Sn₄GaAu₅ (P1), neutral gold vacancy defect (site 4 of 5), pure-element reservoirs, 30-atom supercell
functional: PET-OMat-S (machine-learned potential)
formation energy: 0.47 eV

Ni₂AgCuBa₂F₁₂ (C2)
functional: MS0
largest local spin magnetic moment μ_spin: 1.685 μB

Au₂MgF₈ (C2/m)
functional: DD-r2SCANH
calculated width of the largest electronic gap close to EF: 6.545 eV
calculated E_gap (HOMO-LUMO): 6.545 eV

LaAuZn2In (I-4m2), (100) surface, 8.7 Å film
functional: DFT-PBEsol
γ_surf: 1.00 J/m^2

Ag₂AuSr (R3m), substitutional palladium on the silver site (10-fold site), 1/16 substitution
functional: r2SCAN-L
remark: doubtful: it includes the strain energy of another functional's geometry
substitution energy: -0.38 eV

In₆Au₄Ba (P6̄m2)
functional: DFT-r2SCAN
cell parameter a: 8.224 Å
cell length c: 4.420 Å

SnPbSSe (Pm)
functional: r2SCAN+rVV10
formation energy from the elements: -0.61 eV atom⁻¹

RhTi₃Hf₂ (R3̄m), neutral titanium vacancy defect, pure-element reservoirs, 24-atom supercell
functional: DFT-r2SCAN
remark: doubtful: it includes the strain energy of another functional's geometry
formation energy: 2.28 eV

antiperovskite Cu₃PdN, substitutional arsenic on the nitrogen site, 1/7 substitution
functional: DFT-r2SCAN
cell parameter a: 3.910 Å
avg. dopant–NN distance (6 neighbors): 2.228 Å
volumetric strain based on volume per atom: 5.306 %

SbSeCl (R3̄m), isolated sheet, 3L
functional: rVV10
remark: doubtful
EA: 5.72 eV

NiCaSi₂ (Cmcm)
functional: SevenNet-l3i5 (machine-learned potential)
formation energy from the elements: -0.59 eV atom⁻¹

Cu3Au-type Cu₃Pd, substitutional bismuth on the palladium site, 1/8 substitution
functional: vdW-DF2
remark: doubtful: it includes the strain energy of another functional's geometry
substitution energy: 1.95 eV

AgBaSi (P6₃/mmc)
functional: PET-OMAD-S (machine-learned potential)
minimum optical phonon frequency ω_min at the Γ point (imaginary modes negative): 57.18 cm⁻¹

SnSr₂ (Pnma), (001) face, 15.0 Å thin film
functional: HSEsol
EA: 2.26 eV

Ti2In (I4/mmm), V substituting for Ti, 1 in 18
functional: DFT-HSE06
spin polarisation of the electronic states near the Fermi level: 8.85 %
total magnetic moment per cell: 2.357 μB
largest local spin magnetic moment μ_spin: 2.483 μB

VMo₃Se₇Te (Cm)
functional: DFT (LDA)
remark: doubtful: it includes the strain energy of another functional's geometry
formation energy from the elements: -0.62 eV atom⁻¹

Al₄Pt₇Sn (Cm), two widely spaced dopants
functional: DFT-HSE06
DOS near EF (about ±0.4 eV): 0.276 states/eV per atom

Sc4AsTe3 (I4/mmm)
functional: DFT-PBEsol
atomic volume: 23.4 Å³ per atom

GaZnTi (P6₃/mmc)
functional: DFT-PBEsol
DOS near EF (about ±0.2 eV): 0.406 states/eV per atom
Hill shear modulus: 86.64 GPa
Hill Young's modulus EH: 211.2 GPa
C11: 246.5 GPa
C12: 83.23 GPa
C13: 66.30 GPa

Au₂ScLuBa₂Te₆ (C2/m)
functional: optPBE-vdW
remark: doubtful: the cell and its end members may not have kept one structure
E_mix (ref. BaScAuTe₃ and BaLuAuTe₃, both Cmcm): -0.186 meV/atom

KGeVCl₆ (P312)
functional: PET-OMat-S (machine-learned potential)
K0: 16 GPa

Sr₄As₂Te (I4₁/amd), neutral arsenic vacancy defect, simulation box of 28 atoms
functional: DFT-HSE06
calculated E_gap (HOMO-LUMO): 0.000 eV

MgGeNb₂O₈ (Cm), neutral native magnesium interstitial, simulation box of 36 atoms
functional: DFT-HSE06
remark: doubtful: two programs disagree under PBEsol
calculated width of the largest electronic gap close to EF: 3.466 eV
total magnetic moment per cell: 0.000 μB
largest local spin magnetic moment μ_spin: 0.441 μB

CaAg6Ga4 (P-6m2), Pb substituting for Ag (10-fold site), 1 in 18
functional: DFT-HSE06
DOS near EF (about ±0.4 eV): 0.284 states/eV per atom